First-principles data

Hf1 Nb1 O4 (001) surface (I4<sub>1</sub>/a, no. 88), 10.4 Å thick film
functional: r2SCAN meta-GGA
average DOS within approximately ±0.2 eV of the Fermi level: 0.543 states/eV per atom